Simulation summary

With HSE06, we obtain for nitrogen incorporated in place of oxygen in an amorphous oxide of In, Ga and Zn in the atomic ratio 1:3:2 (former O site (originally 3 × Ga at 1.86/1.87/2.19 Å, 1 × In at 2.30 Å), E_F at CB edge, vs. 1/2 N2 and 1/2 O2) (remark: a learned potential made the glass; not checked against measurements, and a related check on crystals missed; one site in one model; includes a lasting rearrangement of the glass) a formation energy in charge state +1 of 5.62 eV.
Calculations on C on O's site in beta-Ga2O3 (C2/m) (on the O site with 3 Ga neighbours at a mean 1.87 Å, net spin 1 μB at charge +1 and 0 μB at charge 0) with r2SCAN (remark: one charge is never the lowest (negative U); such barriers missed their lab check, and real ones can be far lower) yield a classical activation energy for electron capture at charge +1, from the CC diagram of 0.05 eV and a Marcus-theory energy barrier to electron capture, initial charge +1 of 0.10 eV.
With transition-state theory on HSE06-D3(BJ)//r²SCAN+rVV10, we obtain for the reaction O-H* + AlCl3 → O-AlCl2* + HCl at a full inhibitor layer of (dimethylamino)trimethylsilane (bound by SiMe3(NMe2) + H* → SiC3H9* + C2H7N; 2.8 per nm²), less one molecule per cell, on a-SiO2 with an OH site density of 4.1 sites/nm² (1.45 nm² supercell, gas pressure 10 Pa) (remark: not checked against measurements; one patch of a glass that a learned potential made; the slab has a lower form; with estimated vibrations) an activation energy for reaction out of the adsorbed state from the Arrhenius equation at 250 °C of 0.71 eV, a log10(k/s⁻¹) from the adsorbed state at 250 °C of 6.2, a common logarithm of the rate coefficient for the reverse process (per second) at 250 °C of 7.6, a k_B T² d ln k_des/dT for the gaseous product at 250 °C of 0.33 eV, a lg(k_des/s⁻¹) for gaseous product desorption, T = 250 °C of 12.5 and a log10 of the reactive sticking coefficient at 250 °C of 0.0.
Calculations on the reaction Mo(CO)6 → Mo(CO)5* + CO* at a full inhibitor layer of butylphosphonic acid (bound by BuPO3H2 → PC4H10O3* + ½ H2; 5.9 per nm²), less one molecule per cell, on bare molybdenum(110) (1.54 nm² supercell, gas pressure 10 Pa) with transition-state theory on rev-vdW-DF2//r²SCAN+rVV10 (remark: not checked against measurements; from a constrained structure, not a true saddle; the final products' energy is unknown; the reference layer relaxed to a lower form; with estimated vibrations) yield a log10 of the net rate per site in s⁻¹ at 150 °C, for this reaction in the absence of competing ones of -86.7, a log10 of the net rate per site in s⁻¹ at 250 °C, for this reaction in the absence of competing ones of -70.8 and a log10 of the net rate per site in s⁻¹ at 350 °C, for this reaction in the absence of competing ones of -60.0.